Computed values

| compound | system | functional | remark | quadrupole coupling C_Q of ¹⁷O [MHz] | field-gradient asymmetry η |
|---|---|---|---|---|---|
| low-density amorphous InGaZnO₄ (5.53 g/cm³) | O atom (bonded to 1 In, 1 Ga and 1 Zn; 3.42 Å from the defect) at interstitial H (charge -1; as a hydroxyl; nearest metals Zn at 2.4 Å, Ga at 2.5 Å, In at 2.5 Å, In at 2.8 Å and Ga at 3.2 Å) | r2SCAN | such values missed their lab check; a learned potential made the glass; metals trap two of the electrons, and in HSE06 such forms are almost never as stable as charge +1; includes a lasting rearrangement of the glass | -4.90 | 0.87 |